Computed values

crystal	symmetry	case	functional	remark	result
NiLi2H5	Cmcm	-	hybrid DFT (HSE06)	-	theoretical bandgap energy 1.3 eV
Cd2NaRbSb2	P-3m1	121Sb Mössbauer spectrum	r2SCAN+rVV10	-	isomer shift at Sb nuclei (InSb standard) 0.57 mm/s; antimony nuclear quadrupole coupling e²Qq 6.09 mm/s; electric field gradient Vzz at Sb -13.9 ×10²¹ V/m²; Sb quadrupolar asymmetry parameter ηQ 0.00
Ba2BiMgS5	Cmc21	-	r2SCAN+rVV10	-	single-crystal elastic constant C44 18.8 GPa; single-crystal elastic constant C55 27.6 GPa; single-crystal elastic constant C66 25.1 GPa
Y3Sr4F17	P1	-	DFT (r2SCAN)	-	shortest Y–F distance 2.21 angstrom; shortest Sr–F distance 2.45 angstrom; F–F nearest-neighbor distance 2.62 angstrom
ZnAu4Ti	C2/m	-	DFT (r2SCAN)	-	3d-projected electron count per Ti site in the occupied bands 2.9; centre of gravity of the occupied Ti 3d states with respect to the Fermi energy -2.25 eV; 5d-projected electron count per Au site in the occupied bands 9.7; centre of gravity of the occupied Au 5d states with respect to the Fermi energy -4.91 eV; 3d-projected electron count per Zn site in the occupied bands 10; centre of gravity of the occupied Zn 3d states with respect to the Fermi energy -7.57 eV
CuZr2Sb3	P-4m2	-	DFT (r2SCAN)	metallic, and in good metals electrons carry most of the heat	electron thermal conductivity ke at 300 K (WF law) 18 W/mK; Pugh's ductility index (B/G) 2.04; longitudinal sound velocity vL 4.60 km s⁻¹; vt 2.50 km s⁻¹; average acoustic velocity 2.79 km s⁻¹; Debye temp. 296 K; minimum lattice contribution to the thermal conductivity 0.68 W/mK
Y2Zn5Si	Cmcm	-	DFT (r2SCAN)	-	formation enthalpy -0.5 eV atom⁻¹
RuNb2Te4	C2/m	-	DFT (r2SCAN)	-	average QTAIM atomic volume of Ru 17.5 Å^3; average QTAIM atomic volume of Nb 16.0 Å^3; average QTAIM atomic volume of Te 28.1 Å^3
MgNa2Po2	Ibam	-	r2SCAN+rVV10	-	electric field gradient Vzz at Na -0.55 ×10²¹ V/m²; Na quadrupolar asymmetry parameter ηQ 0.25; Na quadrupolar coupling constant CQ (absolute value) 1.38 MHz; maximum sodium nuclear quadrupole resonance (NQR) frequency 0.699 MHz; electric field gradient Vzz at Mg 0.39 ×10²¹ V/m²; Mg quadrupolar asymmetry parameter ηQ 0.40
Na2HF4	P2/m	-	r2SCAN shifted to the HSE06 gap	-	n∞ 1.37; high-frequency dielectric constant 1.88; index of refraction at 589 nm 1.39; long-wavelength Δn 0.302; birefringence Δn at 589 nm 0.348; Abbe number Vd 21
EuAl3(BO3)4	C2	-	DFT (r2SCAN)	-	Pugh's ductility index (B/G) 3.03; longitudinal sound velocity vL 8.16 km s⁻¹; vt 3.91 km s⁻¹; average acoustic velocity 4.39 km s⁻¹; Debye temp. 627 K; minimum lattice contribution to the thermal conductivity 2.0 W/mK
K4H3F	Pm-3m	-	r2SCAN shifted to the HSE06 gap	-	n∞ 1.54; high-frequency dielectric constant 2.36; index of refraction at 589 nm 1.57; Abbe number Vd 24; optical absorption edge at 1 μm⁻¹ (direct transitions only) 4.56 eV; theoretical energy difference ΔE (absorption onset minus band gap) 0.02 eV
Ag6In3Ga2	P-1	-	DFT (r2SCAN)	-	ħω_p 5.38 eV; rms band velocity at the Fermi level 9.03 ×10⁵ m/s; bulk resistivity × electron mean free path 16.2 ×10⁻¹⁶ Ω m²; minimum plasma frequency 4.65 eV; max. plasma freq. 6.14 eV; ρ × λ (best axis) 13.1 ×10⁻¹⁶ Ω m²
Cu3Zn	Pm-3m	-	DFT (r2SCAN)	-	⟨q_Bader⟩(Cu) -0.08 e; ⟨q_Bader⟩(Zn) 0.23 e
SnZr4C3	P63/mmc	-	DFT (r2SCAN)	-	volume-normalized absorption cross section of a small nanosphere in water (400–700 nm) 15 μm²/μm³; volume-normalized absorption cross section of a small nanosphere in water (700–1350 nm) 5.3 μm²/μm³
Ga3Ni4Ti	P4/mmm	-	DFT (r2SCAN)	-	DOS at EF 0.54 per eV per atom
Pt2Pd3Sc4	C2/m	-	DFT (r2SCAN)	-	DOS(EF) (with SOC) 0.50 per eV per atom
vanadium dioxyfluoride	P1	-	r2SCAN + spin-orbit coupling	-	hole-band spin splitting 0.00 meV; magnitude of the conduction-band spin splitting 6 meV; conduction-band spin-splitting coefficient α 0.05 eV Å
PuNbO6	R-3	-	r2SCAN+U	-	magnetic moment per atom 0.0 μB/atom
ZnCdBa2Sb2F2	P-4m2	-	r2SCAN+rVV10	-	effective mass of electrons 0.19 mₑ
Y7Co2Se2	Imm2	-	DFT (r2SCAN)	-	magnetic moment per atom 0.0 μB/atom
Ba3Bi2MnO9	P-3m1	-	r2SCAN+U	-	theoretical band gap with SOC 0.00 eV
CdCuF5	P-1	-	DFT (r2SCAN)	-	electron DOS effective mass 5.6 mₑ; CB effective density of states at 300 K 3.3e+20 per cm³; energy separation to the next conduction band of the same spin 0.06 eV; effective mass of holes 2.1 mₑ; effective hole mass for density of states calculations 4.7 mₑ; effective density of states in the valence band at 300 K 2.6e+20 per cm³
Ag4SF	P-1	-	DFT (r2SCAN)	-	dE_g/dP 2.6 meV/GPa; theoretical hydrostatic deformation potential of the gap (dE_g/dlnV) -0.17 eV; theoretical derivative of the smallest direct gap with respect to ln V 2.18 eV; bulk modulus under hydrostatic loading 63.1 GPa
Al8C3N4	R-3m	-	DFT (r2SCAN)	-	incompressibility 184 GPa
Zr8C2O	C2/m	-	DFT (r2SCAN)	-	average QTAIM atomic volume of Zr 19.8 Å^3; average QTAIM atomic volume of C 15.2 Å^3; average QTAIM atomic volume of O 10.5 Å^3
TlPbO2Br	P21/m	-	r2SCAN+rVV10	-	volume per atom 21 Å^3/atom
CoAgBaF6	P1	-	r2SCAN+U	-	single-crystal elastic constant C11 47.3 GPa; single-crystal elastic constant C12 24.1 GPa; single-crystal elastic constant C13 25.0 GPa; single-crystal elastic constant C22 87.6 GPa; single-crystal elastic constant C23 38.0 GPa; single-crystal elastic constant C33 87.0 GPa
KSnAsS5	Pbam	-	r2SCAN+rVV10	-	3p-projected electron count per K site in the occupied bands 6.0; centre of gravity of the occupied K 3p states with respect to the top of the valence band -12.76 eV; 5s-projected electron count per Sn site in the occupied bands 1.2; centre of gravity of the occupied Sn 5s states with respect to the top of the valence band -7.53 eV; 5p-projected electron count per Sn site in the occupied bands 2.0; 4s-projected electron count per As site in the occupied bands 1.7
Sn4Ag2Sr3	C2/m	-	DFT (r2SCAN)	-	theoretical band gap with SOC 0.00 eV
ErSm2K3Te6	C2/m	-	hybrid DFT (HSE06)	4f levels left out	theoretical bandgap energy 1.9 eV
SnIr4La2Ge3	P-4m2	-	DFT (r2SCAN)	-	DOS at EF 0.46 per eV per atom